Computed values

1. alpha-As2Te3 [C2/m], +1% uniaxial strain along [001]: rev-vdW-DF2 (remark: doubtful: the gap is so narrow that the bands may be inverted) m_e* 0.17 mₑ; vs experimental value: unstrained As2Te3 (C2/m): electron mass = 0.36 m_e (300 K)
2. Na2NbVS4 [P-6m2]: r²SCAN (remark: doubtful: the gap is so narrow that the bands may be inverted) m_e* 0.85 mₑ
3. MoW3Te8 [Imm2]: LAK (remark: doubtful) m_e* 0.48 mₑ
4. KCa2BiO5 [Immm]: TASK m_e* 0.82 mₑ